First-principles data

trigonal CsGeBiI6 [P312] was studied in HISS, where its elastic tensor component C33 equals 9.42 GPa, its elastic tensor component C44 equals 3.74 GPa, its Voigt-Reuss-Hill Poisson ratio ν_VRH equals 0.331, its aggregate compressional wave velocity VP equals 1.826 km s⁻¹, its transverse acoustic velocity vT in polycrystalline form equals 0.917 km s⁻¹ and its elastic Debye temperature θD equals 82.48 K. triclinic In4Bi2Se9 [P-1] was studied in rev-vdW-DF2, where its volume equals 26.9 A^3/atom. Within r2SCAN meta-GGA, kyanite (Al2SiO5) ((001) in-plane biaxial strain of -1%) (remark: doubtful: a label or description may not fit the structure that was computed) is found to have a calculated smallest direct gap of 6.901 eV. As measured, unstrained Al2SiO5 (kyanite, P-1) has a band gap of 9.4 eV (300 K, normal-incidence specular reflectance). Ga2AlAs3 [Cm] was studied in DFT (PBEsol), where its aggregate compressional wave velocity VP equals 5.155 km s⁻¹, its transverse acoustic velocity vT in polycrystalline form equals 2.969 km s⁻¹ and its elastic Debye temperature θD equals 346.2 K.